Simulation summary

H/W(110) at a coverage of 21.2 atoms/nm², recoil ejection of H from the surface, 0.85 nm² slab at 0 K, outermost H with 2 bonds to substrate W, launched at 2.985 eV along the outward normal, single run
functional: r²SCAN molecular dynamics
F_restoring on H at t = 2.34 fs: 2.06 eV/Å
F_restoring on H at t = 5.26 fs: 2.00 eV/Å
F_restoring on H at t = 9.69 fs: 0.78 eV/Å
F_restoring on H at t = 16.59 fs: 0.23 eV/Å
F_restoring on H at t = 24.11 fs: 0.08 eV/Å

a-SiO₂ with 2.1 OSi(CH3)3 and 2.1 OH per nm², recoil ejection of H from the surface, individual trajectory of hydrogen recoiling perpendicularly outward from 3.80 Å below the slab's highest atom, initial kinetic energy 8.55 eV, 1 H–O bond to the surface, 0 K, 1.45 nm² cell
functional: r²SCAN molecular dynamics
remark: a learned potential made the glass
F_restoring on H at t = 1.36 fs: 4.11 eV/Å
F_restoring on H at t = 2.89 fs: 4.59 eV/Å
F_restoring on H at t = 4.75 fs: 2.82 eV/Å
F_restoring on H at t = 6.94 fs: 1.16 eV/Å
F_restoring on H at t = 9.31 fs: 0.51 eV/Å
F_restoring on H at t = 12.18 fs: 0.40 eV/Å